DFT results

1. N adatom on free-standing monolayer 2H-MoTe2: DFT-HSE06 (remark: the same atoms are lower as another defect; such sites, shapes and spins missed their lab check) perpendicular height of the N atom above the sheet's outermost atomic plane for q = +1 0.02 Å, Bader charge of the N atom in charge state +1 -1.39 e, spin magnetic moment per supercell, charge state 0 1 Bohr magnetons, separation between the N atom and its closest neighbour, Te, for q = 0 2.04 Å, perpendicular height of the N atom above the sheet's outermost atomic plane for q = 0 0.24 Å, Bader charge of the N atom in charge state 0 -1.37 e